bare Cu(110) substrate, ordered monolayer of the carboxylic acid C9H18O2 (R-COOH → RCOO* + ½ H2, R = octyl), 4.46 molecules per square nanometre, with 2 in the computational cell; BEEF-vdW on rev-vdW-DF2 geometries (remark: not checked against measurements; a thicker slab binds a little more weakly); grafting energy per molecule from the vapour onto the ungrafted surface (favourable when negative): -1.50 eV
a free-standing (111) film of 6 cation layers cut from monoclinic (P21/c) Hf0.5Zr0.5O2, Hf and Zr in alternate planes, bare, doped with 1 Si for Hf per 49 Å² cell, dopants in the middle layers; r²SCAN+rVV10 (remark: not checked against measurements); mean Si ECoN: 4.0; avg. bond length (Si): 1.665 Å; average q_Bader(Si): 3.19 e; average change in the vectors between bonded atoms far from any dopant: 0.06 Å
α-Al2O3, Hf replacing Al complexed with interstitial O, net charge +1 e; r²SCAN (remark: such values missed their lab check, which had only other elements); initial-state chemical shift of the aluminum 2p binding energy for one atom 2.3 Å from the centre of the defect, referenced to the perfect lattice: 0.03 eV; initial-state chemical shift of the aluminum 2p binding energy for one atom 2.5 Å from the centre of the defect, referenced to the perfect lattice: 0.75 eV; initial-state chemical shift of the aluminum 2p binding energy for one atom 2.8 Å from the centre of the defect, referenced to the perfect lattice: 0.66 eV; initial-state chemical shift of the aluminum 2p binding energy for one atom 3.7 Å from the centre of the defect, referenced to the perfect lattice: 0.46 eV
zinc-blende AlAs in F-43m, N migration by the vacancy mechanism, path: the lowest for long-range travel, on As's site, paired with a vacancy of As, charge -1; PBEsol (remark: not checked against measurements); minimum eigenvalue of ΔPij = Pij(saddle) − ⟨Pij(ground state)⟩, averaged over orientations, P being the elastic dipole tensor (positive for expansion): -10.7 eV; middle eigenvalue of ΔP = P_saddle − ⟨P_ground state⟩, with ⟨ ⟩ the average over orientations (positive for lattice expansion): -1.6 eV; highest principal value of the activation elastic dipole tensor (saddle point minus orientation-averaged ground state, positive for expansion): 11.5 eV
α-cristobalite SiO2(101) with OSiMe3 and OH coverages of 2.4 and 2.4 nm⁻², O atom (in a molecule with no bond to the surface; bonded to H and C; donating an H bond to O) of intact adsorbed EtCOOH, surface concentration Γ = 0.61 nm⁻²; PBEsol ΔSCF on r²SCAN+rVV10 geometries (remark: not checked against measurements; one of several forms of this termination; at best metastable, as a reacted form is lower); core-level O 1s binding-energy shift (relative to O bonded to H and C in gaseous EtCOOH): -1.64 eV
gaseous FeF, name: iron monofluoride; G0W0@ωB97X-D3(BJ)//ωB97X-D3(BJ) (remark: not checked against measurements; a ground state's spin is unsure); binding energy of the occupied level numbered 1 from the HOMO, degenerate sets counted once: 8.2 eV; binding energy of the occupied level numbered 2 from the HOMO, degenerate sets counted once: 10.3 eV; binding energy of the occupied level numbered 3 from the HOMO, degenerate sets counted once: 13.0 eV; binding energy of the occupied level numbered 4 from the HOMO, degenerate sets counted once: 13.3 eV; binding energy of the occupied level numbered 5 from the HOMO, degenerate sets counted once: 13.5 eV; binding energy of the occupied level numbered 6 from the HOMO, degenerate sets counted once: 14.3 eV
amorphous Si3N4 functionalized with NH2 (4.3/nm²) and NH (4.3/nm²), etch step (*N)SiF3 + H2O(g) → *NH + SiF3(OH)(g) (H2O breaking the last Si-N back bond; once the site has reacted with 2 HF), initial d(Si-F) = 1.58, 1.58, 1.58 Å and d(Si-N) = 1.67 Å at the reacting Si, 1.67 Å bond broken, cell area 1.16 nm²; rev-vdW-DF2//r²SCAN+rVV10 (remark: not checked against measurements; its edge-sharing tetrahedra may be unusually reactive; one patch of a glass that a learned potential made; one site of one small amorphous model; the surface is metastable, as it has a lower form); energy of the separated products relative to the separated reactants: 0.21 eV; energy of the adsorbed products relative to the separated reactants: -0.73 eV; E_des of the gaseous product: 0.94 eV
reaction Ti(CH3)Cl3(g) + 7/2 SiH3CH3(g) → TiSi2(s) + 3/2 SiCl2(g) + 3 H2(g) + 9/2 CH4(g); rev-vdW-DF2 (remark: this method missed its lab check, putting depositions too far uphill); electronic reaction energy ΔEr: -0.30 eV; free energy of reaction, ΔGr, at 200 °C and a partial pressure of 1 bar for each gas: -2.46 eV; free energy of reaction, ΔGr, at 300 °C and a partial pressure of 1 bar for each gas: -2.92 eV; free energy of reaction, ΔGr, at 400 °C and a partial pressure of 1 bar for each gas: -3.38 eV
InN, Ca replacing In, using elemental reference phases for the atomic chemical potentials; r²SCAN with HSE06 band edges (remark: an unsure finite-size correction; not checked against measurements); ΔHf (EF = E_VBM + Eg/2): 0.15 eV; favoured charge state with the Fermi energy at the middle of the band gap: -1 e
CH3OH* → CH3O* + H* on EtCp-precovered Rh(211) (1.7 EtCp/nm²), 1.78 nm² surface supercell; RPBE//rev-vdW-DF2 (remark: the clean surface's cell may differ in width); transition-state energy relative to that on the clean surface, both referenced to the gas phase: 0.19 eV
reaction MoCp(CO)2(NO)* → MoCp(CO)2* + NO* on Mo(110) precovered with 11.4 O per nm², 1.75 nm² surface supercell; r²SCAN+rVV10//rev-vdW-DF2 (remark: the same calculation in rev-vdW-DF2 missed its lab check on clean surfaces' barriers; the layer rearranges into a higher form than its reference, and a lower one may exist; the layer has a lower arrangement that the search missed); Ea from the adsorbed reactant: 0.89 eV
GaAs in F-43m, Ge on Ga's site at the As core of the perfect 60° dislocation, Burgers vector 1/2⟨110⟩, line along ⟨110⟩, glide plane (111), core structure: glide set, with a 5/7 ring and a single period, one defect per 16.0 Å of line; HSE06 on r²SCAN geometries (remark: the same calculation in r2SCAN missed its lab check in Si; includes the potential of a charged line, which depends on the cell); binding energy to the dislocation (positive = attractive) at a Fermi level 0.17 eV above the VBM: 0.46 eV; binding energy to the dislocation (positive = attractive) at a Fermi level 1.08 eV above the VBM: 0.46 eV
amorphous Ga-Zn mixed oxide with a molar Ga-to-Zn ratio of 5:1, Ga atom (bonded to 5 O at 1.89 to 1.99 Å), non-defective cell, melt-quench realization 4; LAK on r²SCAN geometries (remark: such values missed their lab check; a learned potential made the glass); ⁷¹Ga QCC (C_Q): 8.6 MHz
amorphous In-Ga mixed oxide with a molar In-to-Ga ratio of 1:2, O atom (bonded to 1 In and 2 Ga; 3.53 Å from the defect) at interstitial H (charge -1; as H on metal; nearest metals Ga at 1.8 Å, In at 2.1 Å, In at 2.4 Å, In at 3.3 Å and Ga at 3.5 Å); r²SCAN (remark: not checked against measurements; a learned potential made the glass; usually not the lowest form at this charge; includes a lasting rearrangement of the glass; without the cell's charged background, about 0.2 eV higher per unit of positive charge; with the core hole its sign may differ); ΔEB(O 1s, initial state) with respect to the pristine-film O average: -0.35 eV; defect-induced initial-state shift in the O 1s binding energy of the same atom: -0.12 eV
amorphous indium gallium zinc oxide with an atomic ratio of In:Ga:Zn = 3:1:1, In atom (bonded to 5 O and 1 H; to 6 O without the defect; 2.33 Å from the defect) at an O vacancy holding one H (charge +1; as H on metal; the missing O was bonded to 4 In; nearest metals In at 2.1 Å, In at 2.3 Å, In at 2.3 Å, In at 2.5 Å and In at 3.1 Å); r²SCAN (remark: such values missed their lab check, which had only other elements; a learned potential made the glass); C_Q (e²qQ/h) of ¹¹⁵In: -236 MHz; asymmetry parameter of the nuclear quadrupole interaction: 0.32
gas-phase ligand exchange RhCl3 + Si(CH3)3(N(CH3)2) → Rh(N(CH3)2)Cl2 + SiCl(CH3)3; PBE0-D3(BJ)//ωB97X-D3(BJ) (remark: not checked against measurements; a ground state's spin is unsure); enthalpic barrier at 298 K from infinitely separated reactants along the singlet reaction path: -100.8 kJ/mol